DFT results

At the r²SCAN level, Sn at the Σ5 (001) twist grain boundary in fcc Ir (one solute atom per 0.74 nm²) (remark: not checked against measurements) shows a FS segregation energy with the solute in its most stable site on either fracture surface, substitutional site in bulk Ir as zero (negative = bound) of -2.95 eV.
At the r²SCAN level, Ni segregant at the Ta-terminated Ir(111)/WC-type TaN(0001) coincidence interface (area per solute 1.02 nm², supercell with 16:13 surface cells, rotation angle 13.9°, in-plane strains in TaN of 2.7% and 2.7%) (remark: not checked against measurements; an idealized interface, with no sites tried inside the TaN; the host has moments that may be an artifact; the conductor would break within itself first) shows a fracture-surface segregation energy of a solute from a substitutional site in bulk Ir to the TaN fracture surface, negative if bound of -0.49 eV.
At the r²SCAN level, Pd at the Ir/TiN coincidence phase boundary with (111) planes facing each other and Ti-terminated TiN (area per solute 1.02 nm², supercell with 16:13 surface cells, rotation angle 13.9°, in-plane strains in TiN of 0.8% and 0.8%) (remark: not checked against measurements; an idealized interface, with no sites tried inside the TiN; the conductor would break within itself first) shows a fracture-surface segregation energy of a solute from a substitutional site in bulk Ir to the TiN fracture surface, negative if bound of -1.13 eV.
According to r²SCAN, interfacial Ta in the Ir(111)/SiO2(0001) coincidence interface (crystalline SiO2, α-quartz structure, O-terminated) (area per solute 0.83 nm², supercell with 13:4 surface cells, rotation angle 13.9°, in-plane strains in SiO2 of -0.4% and -0.4%) (remark: not checked against measurements; an idealized interface, with no sites tried inside the SiO2; the partner has distorted; may depend strongly on the coverage; the fracture surfaces are metastable; the bare oxygen-rich face may have a lower form) has a fracture-surface segregation energy of a solute in Ir, from a bulk substitutional site to the Ir fracture surface, negative if bound of -0.56 eV.